Simulation summary

According to GGA-PBEsol, Rb2PbSnF6 (P4/mmm) has an electron effective mass of 0.41 m_e.
According to LDA, SiGe3 (P3m1) (remark: doubtful: the gap is so narrow that the bands may be inverted) has an electron effective mass of 0.13 m_e.
At the r²SCAN level, monoclinic ordered RbAgSi0.5Ge0.5O3 (C2) shows an electron effective mass of 0.41 m_e.
According to GFN1-xTB (tight binding), MoWS4 (C2/m) (-0.5% biaxial strain in the (100) plane) (remark: doubtful) has an electron effective mass of 1.16 m_e.
According to r²SCAN, hexagonal GST (P-3m1) (+2% [11-20] uniaxial strain, lateral dimensions fixed) (remark: doubtful: the gap is so narrow that the bands may be inverted) has an electron effective mass of 0.10 m_e.
According to GGA-PBE, ilmenite-type zinc metastannate (R-3) (ε_biax = +3% in the (0001) plane) has an electron effective mass of 0.15 m_e.
At the r²SCAN level, trigonal Sc3InGa2N6 (P3m1) shows an electron effective mass of 0.51 m_e.
At the GGA-PBEsol level, cubic manganese chromite (F-43m) (cell parameters taken from MnAl2O4) shows an electron effective mass of 1.17 m_e.
At the rev-vdW-DF2 level, orthorhombic ZnSnN2 (Pna21) (remark: doubtful: the gap is so narrow that the bands may be inverted) shows an electron effective mass of 0.04 m_e.
At the WC level, orthorhombic BaSnZr2O6 (Pmm2) shows an electron effective mass of 0.73 m_e.
At the rev-vdW-DF2 level, cubic germanium tetrabromide (P-43m) (remark: doubtful) shows an electron effective mass of 0.48 m_e.
At the r²SCAN level, tetragonal PbTi2SnO6 (P4mm) (+1.5% biaxial (110) strain at constant perpendicular cell length) (remark: doubtful) shows an electron effective mass of 1.09 m_e.
At the GGA-PBEsol level, rhombohedral CaSc2ZrO6 (R32) shows an electron effective mass of 0.71 m_e.
According to optB88-vdW, monoclinic ordered Sn0.125Ge0.875S0.125Se0.875 (Pm) ([001] axis strained uniaxially by -0.75%) (remark: doubtful) has an electron effective mass of 0.42 m_e.
According to GGA-PBEsol, orthorhombic Sr2SnS4 (Ama2) ([100] axis strained uniaxially by -1%) has an electron effective mass of 0.41 m_e.
At the LAK level, LiAlH4 (I41/a) (+2% uniaxial strain along [001]) (remark: doubtful) shows an electron effective mass of 0.58 m_e.